Computed values

| Compound | Space group | Theory | Remark | Result |
|---|---|---|---|---|
| BaTa2O3(PO4)2 | R-3m | r2SCAN | has imaginary modes | most imaginary phonon frequency -105 cm⁻¹; largest phonon frequency in the Brillouin zone 1201 cm⁻¹; zone-center wavenumber νLO of the highest longitudinal mode 1201 cm⁻¹ |
| BaYMnTe4 | P21/m | r²SCAN+rVV10 | has imaginary modes | most imaginary phonon frequency -15 cm⁻¹ |